Calculated properties

r²SCAN gives Si_In + H near the interface of amorphous Al2O3 on amorphous In3GaZn2O8 (in the amorphous In3GaZn2O8, 2.3 Å away from interface 1) (remark: one site in one model; includes a wider rearrangement of the stack; not checked against measurements) a binding energy versus interstitial H 5.3 Å into amorphous In3GaZn2O8, positive if bound, p-type limit with EF at the a-In3GaZn2O8 VBM of -0.52 eV, a H binding energy relative to interstitial H 5.3 Å into a-In3GaZn2O8, positive if bound, EF at midgap of a-In3GaZn2O8 of -0.52 eV and a binding energy (positive if bound) relative to interstitial H 5.3 Å into the amorphous In3GaZn2O8, Fermi level at the CBM of amorphous In3GaZn2O8 of -0.52 eV.